* Mg5Ag4Au [P4/mmm], 197Au Mössbauer spectrum: DFT (r2SCAN) Au quadrupole splitting -0.32 mm/s, electric field gradient Vzz at Au -3.03 ×10²¹ V/m², EFG asymmetry (Au) 0.00
* AuCIrSc2 [#123], 193Ir Mössbauer spectrum: DFT (r2SCAN) Ir quadrupole splitting -9.80 mm/s, electric field gradient Vzz at Ir -63.5 ×10²¹ V/m², EFG asymmetry (Ir) 0.00